First-principles data

r2SCAN on r2SCAN+rVV10 geometries run on isolated slab with 6 metal-atom layers built from bulk P21/c Hf0.5Zr0.5O2 in the (111) orientation, Hf and Zr in alternate planes, bare, 2 Y on Hf sites and 1 O vacancy per 49 Å² cell, dopants in the second cation layer (remark: not checked against measurements) finished: solution energy (taking up bixbyite Y2O3 and giving off monoclinic HfO2) = 0.092 eV per Y, change on doping in the vacuum-level step (face near the dopants minus far face) = -0.80 eV
one-shot HSE06 on r2SCAN+rVV10 orbitals and geometries run on isolated slab with 6 metal-atom layers built from bulk P21/c ZrO2 in the (-111) orientation, 2 H2O adsorbed per face, 2 Y for Zr and 1 O vacancy per 44 Å² cell, dopants in the middle layers (remark: not checked against measurements) finished: solution energy (taking up bixbyite Y2O3 and giving off monoclinic ZrO2) = 0.686 eV per Y
r2SCAN+rVV10 run on freestanding HfO2 membrane with (111) faces and 6 cation layers, derived from the polar oIII polymorph (Pca2_1), P ∥ c, 1 × (OH⁻ at +P, H⁺ at −P), 2 Y_Hf + 1 V_O per 45 Å² cell, dopants in the −P surface cation layer (remark: not checked against measurements; includes a lasting rearrangement of the host) finished: solution energy (taking up bixbyite Y2O3 and giving off monoclinic HfO2) = -0.514 eV per Y
one-shot HSE06 on r2SCAN+rVV10 orbitals and geometries run on a free-standing (110) film of 6 cation layers cut from rutile (P42/mnm) GeO2, 2×1 cell, bare, doped with 2 Y for Ge and 1 O vacancy per 36 Å² cell, dopants in the outermost cation layer (remark: not checked against measurements) finished: solution energy (taking up bixbyite Y2O3 and giving off rutile GeO2) = -0.108 eV per Y